With HSE06 + SOC, we obtain for holes in β-Zn2P2O7 (space group C2/m) a thermopower at 600 K for a doping level of 1e+18 cm⁻³ of 652 μV/K, a thermopower at 600 K for a doping level of 1e+19 cm⁻³ of 454 μV/K, a thermopower at 600 K for a doping level of 1e+20 cm⁻³ of 259 μV/K and a thermopower at 600 K for a doping level of 1e+21 cm⁻³ of 96 μV/K. With r2SCAN + SOC, we obtain for holes in chalcopyrite silver indium selenide (space group No. 122) (remark: The undoped crystal's own electrons and holes change the coefficient by 10 μV/K or more up to 10¹⁸ per cm³ at 600 K and up to 10¹⁹ at 900 K, and the second set's often at heavier doping and lower temperature too. Those values, of which some even have their sign reversed, hang on the gap, and on giving electrons and holes the same relaxation time. r2SCAN usually makes a gap too narrow. HSE06 gives these bands a gap of 0.90 eV) a thermopower at 600 K for a doping level of 1e+18 cm⁻³ of 238 μV/K, a thermopower at 600 K for a doping level of 1e+19 cm⁻³ of 391 μV/K, a thermopower at 600 K for a doping level of 1e+20 cm⁻³ of 224 μV/K and a thermopower at 600 K for a doping level of 1e+21 cm⁻³ of 106 μV/K. Calculations on holes in TlNdS₂ (space group No. 166) with hybrid DFT (HSE06) yield a thermopower at 600 K for a doping level of 1e+18 cm⁻³ of 448 μV/K, a thermopower at 600 K for a doping level of 1e+19 cm⁻³ of 255 μV/K and a thermopower at 600 K for a doping level of 1e+20 cm⁻³ of 98 μV/K. Calculations on conduction-band electrons in NaCa₂Si₃O₈(OH) (space group No. 2) with r2SCAN + SOC yield a thermopower at 600 K for a doping level of 1e+18 cm⁻³ of -489 μV/K, a thermopower at 600 K for a doping level of 1e+19 cm⁻³ of -294 μV/K and a thermopower at 600 K for a doping level of 1e+20 cm⁻³ of -120 μV/K. With r2SCAN + SOC, we obtain for electrons in ZnCN2 (space group R-3m) a thermopower at 600 K for a doping level of 1e+18 cm⁻³ of -631 μV/K, a thermopower at 600 K for a doping level of 1e+19 cm⁻³ of -434 μV/K, a thermopower at 600 K for a doping level of 1e+20 cm⁻³ of -241 μV/K and a thermopower at 600 K for a doping level of 1e+21 cm⁻³ of -85 μV/K. Calculations on conduction-band electrons in chalcopyrite magnesium germanium phosphide with r2SCAN + SOC yield a thermopower at 600 K for a doping level of 1e+18 cm⁻³ of -610 μV/K, a thermopower at 600 K for a doping level of 1e+19 cm⁻³ of -412 μV/K, a thermopower at 600 K for a doping level of 1e+20 cm⁻³ of -223 μV/K and a thermopower at 600 K for a doping level of 1e+21 cm⁻³ of -91 μV/K. Calculations on holes in Sr6Se5S (space group C2/m) with r2SCAN + SOC yield a thermopower at 600 K for a doping level of 1e+18 cm⁻³ of 608 μV/K, a thermopower at 600 K for a doping level of 1e+19 cm⁻³ of 410 μV/K, a thermopower at 600 K for a doping level of 1e+20 cm⁻³ of 221 μV/K and a thermopower at 600 K for a doping level of 1e+21 cm⁻³ of 84 μV/K. With r2SCAN + SOC, we obtain for conduction-band electrons in RbC₂N₇O₆ (space group No. 2) (remark: The electrons are so heavy that they may hop rather than move in bands, which the calculation assumes) a thermopower at 600 K for a doping level of 1e+18 cm⁻³ of -774 μV/K, a thermopower at 600 K for a doping level of 1e+19 cm⁻³ of -575 μV/K, a thermopower at 600 K for a doping level of 1e+20 cm⁻³ of -377 μV/K and a thermopower at 600 K for a doping level of 1e+21 cm⁻³ of -180 μV/K. Calculations on conduction-band electrons in Y₂Si(PO₄)₂(P₂O₇) (space group No. 18) with r2SCAN + SOC yield a thermopower at 600 K for a doping level of 1e+18 cm⁻³ of -506 μV/K, a thermopower at 600 K for a doping level of 1e+19 cm⁻³ of -310 μV/K and a thermopower at 600 K for a doping level of 1e+20 cm⁻³ of -133 μV/K. With HSE06 + SOC, we obtain for holes in MgZnO2 (space group P3m1) a thermopower at 600 K for a doping level of 1e+18 cm⁻³ of 761 μV/K, a thermopower at 600 K for a doping level of 1e+19 cm⁻³ of 562 μV/K, a thermopower at 600 K for a doping level of 1e+20 cm⁻³ of 365 μV/K and a thermopower at 600 K for a doping level of 1e+21 cm⁻³ of 172 μV/K. Calculations on holes in copper gallium oxide (space group No. 33) with r2SCAN + SOC (remark: The undoped crystal's own electrons and holes change the coefficient by 10 μV/K or more up to 10²⁰ per cm³ at 600 K and up to 10²¹ at 900 K, and the second set's often at heavier doping and lower temperature too. Those values, of which some even have their sign reversed, hang on the gap, and on giving electrons and holes the same relaxation time. r2SCAN usually makes a gap too narrow. HSE06 gives these bands a gap of 1.53 eV; The holes are so heavy that they may hop rather than move in bands, which the calculation assumes) yield a thermopower at 600 K for a doping level of 1e+18 cm⁻³ of -420 μV/K, a thermopower at 600 K for a doping level of 1e+19 cm⁻³ of -350 μV/K, a thermopower at 600 K for a doping level of 1e+20 cm⁻³ of 428 μV/K and a thermopower at 600 K for a doping level of 1e+21 cm⁻³ of 319 μV/K. With r2SCAN + SOC, we obtain for holes in Ta₃S₅ (space group No. 1) (remark: The undoped crystal's own electrons and holes change the coefficient by 10 μV/K or more up to 10²⁰ per cm³ at 300 K, up to 10²⁰ at 600 K and up to 10²⁰ at 900 K, and the second set's often at heavier doping and lower temperature too. Those values hang on the overlap, and on giving electrons and holes the same relaxation time. r2SCAN can close a real gap. HSE06 gives these bands no gap) a thermopower at 600 K for a doping level of 1e+18 cm⁻³ of 23 μV/K, a thermopower at 600 K for a doping level of 1e+19 cm⁻³ of 27 μV/K, a thermopower at 600 K for a doping level of 1e+20 cm⁻³ of 59 μV/K and a thermopower at 600 K for a doping level of 1e+21 cm⁻³ of 61 μV/K. Calculations on holes in MgHg₄S₅ (space group No. 119) with r2SCAN + SOC (remark: The undoped crystal's own electrons and holes change the coefficient by 10 μV/K or more up to 10¹⁹ per cm³ at 600 K and up to 10¹⁹ at 900 K, and the second set's often at heavier doping and lower temperature too. Those values, of which some even have their sign reversed, hang on the gap, and on giving electrons and holes the same relaxation time. r2SCAN usually makes a gap too narrow. HSE06 gives these bands a gap of 0.94 eV) yield a thermopower at 600 K for a doping level of 1e+18 cm⁻³ of -27 μV/K, a thermopower at 600 K for a doping level of 1e+19 cm⁻³ of 423 μV/K, a thermopower at 600 K for a doping level of 1e+20 cm⁻³ of 256 μV/K and a thermopower at 600 K for a doping level of 1e+21 cm⁻³ of 98 μV/K. Calculations on conduction-band electrons in In₂Te₂S (space group No. 12) with r2SCAN + SOC yield a thermopower at 600 K for a doping level of 1e+18 cm⁻³ of -561 μV/K, a thermopower at 600 K for a doping level of 1e+19 cm⁻³ of -365 μV/K, a thermopower at 600 K for a doping level of 1e+20 cm⁻³ of -188 μV/K and a thermopower at 600 K for a doping level of 1e+21 cm⁻³ of -75 μV/K. With r2SCAN + SOC, we obtain for electrons in Ge2SiS4 (space group P21/c) a thermopower at 600 K for a doping level of 1e+18 cm⁻³ of -708 μV/K, a thermopower at 600 K for a doping level of 1e+19 cm⁻³ of -510 μV/K, a thermopower at 600 K for a doping level of 1e+20 cm⁻³ of -313 μV/K and a thermopower at 600 K for a doping level of 1e+21 cm⁻³ of -126 μV/K. Calculations on conduction-band electrons in SbB₂O₄F (space group No. 145) with HSE06 + SOC yield a thermopower at 600 K for a doping level of 1e+18 cm⁻³ of -741 μV/K, a thermopower at 600 K for a doping level of 1e+19 cm⁻³ of -543 μV/K, a thermopower at 600 K for a doping level of 1e+20 cm⁻³ of -345 μV/K and a thermopower at 600 K for a doping level of 1e+21 cm⁻³ of -151 μV/K.